Simulation summary

bare (110) face of RuAl, surface Ru atom (bonded to 6 Al and 4 Ru, and to Sn of the adsorbate; level with the adsorbate-free surface's top heavy atom) beside intact adsorbed SnCl4, coverage 1.00 per nm² | RPBE ΔSCF on r2SCAN+rVV10 geometries (remark: its lab check passed, but had no case like this; partly dissociated, with a bond stretched by over 18%; at best metastable, as a reacted form is lower) | ruthenium 3d5/2 core-electron binding energy shift (ΔCEBE) from the same level in the substrate 0.07 eV